Simulation summary

When the initial uptake of HfCl4 after the inhibitor acetylacetone (enol) (100 Pa; a full layer wherever it stays) on bare W(110) vs. a-SiO2 (4.1 OH/nm²) (10 Pa precursor partial pressure) is calculated with transition-state theory on r2SCAN+rVV10 (no better than guessing on published processes) (remark: this method missed its lab check on sticking probabilities; first steps on ideal surfaces, not a film's selectivity; one patch of a glass that a learned potential made; the limits are for a further step that takes 1 s or no time; the slab has a lower form; this approach missed its lab check on selectivity; uptake on W(110) is rough), the lower limit of log10 of the uptake-rate ratio W(110)/SiO2 at 150 °C is -16.3, the lower limit of log10 of the uptake-rate ratio W(110)/SiO2 at 250 °C is -16.6, the lower limit of log10 of the uptake-rate ratio W(110)/SiO2 at 350 °C is -16.8, the maximum log10 ratio of uptake rates, W(110) over SiO2, at 150 °C (upper bound) is -9.5, the maximum log10 ratio of uptake rates, W(110) over SiO2, at 250 °C (upper bound) is -8.6 and the maximum log10 ratio of uptake rates, W(110) over SiO2, at 350 °C (upper bound) is -7.9.